HISS predicts that a Ga dangling bond (backed by two Sb and one O) near the interface of Al2O3 on Ga-terminated GaSb(001) (0.2 Å into the GaSb from interface 1, the upper cation-terminated (001) face of GaSb against Al2O3, total charge 0, reaction: Ga• + HF → Ga-F + H) (remark: one path at one site in one model; the released atom ends up bonded, not free; an end point may not be fully relaxed; the products have a lower arrangement; not checked against measurements) has an energy of the final state relative to the neutral dangling bond alone and HF in the gas of -0.44 eV.

HSE06 predicts that an As dangling bond (backed by two Ga and one As) near the interface of Al2O3 on As-terminated GaAs(001) (1.2 Å into the GaAs from interface 1, the upper As-terminated (001) face of GaAs against Al2O3, total charge 0, reaction: As• + HF → As-F + H) (remark: one path at one site in one model; the dangling bond's spin starts on another atom; the released atom ends up bonded, not free; an end point may not be fully relaxed; the path dips below its end; not checked against measurements) has an energy of the final state relative to the neutral dangling bond alone and HF in the gas of 0.83 eV.